Formula & Space group & System & Method & Result \\
\hline
tetragonal Ti$_{2}$Co & I4/mcm & - & HSE06 & near-Fermi-level density of states (DOS, window half-width ≈ 0.4 eV) 0.762 states/eV per atom \\
FeNi2GeO6 & R3 & - & PBEsol & near-Fermi-level density of states (DOS, window half-width ≈ 0.4 eV) 0.403 states/eV per atom; spin polarization near the Fermi level -35.38 %; highest spin magnetic moment among all atomic sites 3.686 μB \\
tetragonal KCr$_{4}$O$_{8}$ & I4/m & neutral O monovacancy ($\mathrm{V_{O}}$) (site 1 of 2), 26-atom supercell & SOGGA & near-Fermi-level density of states (DOS, window half-width ≈ 0.4 eV) 0.371 states/eV per atom; spin polarization near the Fermi level 98.97 %; net magnetic moment of the simulation cell (spin only) 20 μB; highest spin magnetic moment among all atomic sites 2.503 μB \\
tetragonal Mo$_{7}$Ag & P4/mmm & - & r2SCAN+SOC & near-Fermi-level density of states (DOS, window half-width ≈ 0.4 eV) 0.783 states/eV per atom \\
orthorhombic CuSbSnS$_{4}$ & Imma & - & HSE06 & near-Fermi-level density of states (DOS, window half-width ≈ 0.4 eV) 0.140 states/eV per atom \\
tetragonal Ca$_{2}$AgIn$_{8}$ & P4/mmm & Ge replacing In ($\mathrm{Ge_{In}}$) (site 2 of 3), 1/32 substitution & HSEsol & near-Fermi-level density of states (DOS, window half-width ≈ 0.4 eV) 0.358 states/eV per atom \\
tetragonal V$_{5}$W$_{11}$ & P4/mmm & neutral W monovacancy ($\mathrm{v_{W}}$) (site 3 of 4), 32-atom supercell & r2SCAN & near-Fermi-level density of states (DOS, window half-width ≈ 0.4 eV) 0.639 states/eV per atom \\
cubic ScZr$_{3}$O & Pm$\bar{3}$m & - & r2SCAN+SOC & near-Fermi-level density of states (DOS, window half-width ≈ 0.4 eV) 0.890 states/eV per atom \\
tetragonal V$_{5}$B$_{2}$Ge & I4/mcm & neutral O interstitial defect ($\mathrm{O_{i}}$), 32-atom supercell & PBEsol+U & near-Fermi-level density of states (DOS, window half-width ≈ 0.4 eV) 0.437 states/eV per atom \\
UTl3 & Pm-3m & Y substituting for U, 1 in 8 & LDA & near-Fermi-level density of states (DOS, window half-width ≈ 0.4 eV) 1.624 states/eV per atom; spin polarization near the Fermi level 7.23 %; net magnetic moment of the simulation cell (spin only) 3.231 μB; highest spin magnetic moment among all atomic sites 2.483 μB \\
InGa2AlAs4 & C2/m & neutral In vacancy, 32-atom cell & LDA & near-Fermi-level density of states (DOS, window half-width ≈ 0.4 eV) 0.433 states/eV per atom \\
monoclinic SrMgPtGa$_{2}$ & C2 & Ca replacing Sr ($\mathrm{Ca_{Sr}}$), 1/5 substitution & PBEsol & near-Fermi-level density of states (DOS, window half-width ≈ 0.4 eV) 0.502 states/eV per atom \\